| crystal | symmetry | system | method | remark | density of states N(E) averaged over approximately E_F ± 0.2 eV [states/eV per atom] |
|---|---|---|---|---|---|
| Ni4Au2Si7 | C2/m | (001) surface, 22.4 Å film | r2SCAN+SOC | - | 0.301 |
| CoPt2Al4 | R-3m | (0001) surface, 20.3 Å film | r2SCAN meta-GGA | doubtful: the average over energy may be far from the value at the Fermi level itself, and can even change the other way | 0.152 |